{"formula": "TaS2(0001)/hexagonal CdS(10-10) interface", "xc": "r2SCAN+rVV10", "shortest film–substrate distance [angstrom]": 2.88, "interface dipole Δ [eV]": -0.0410}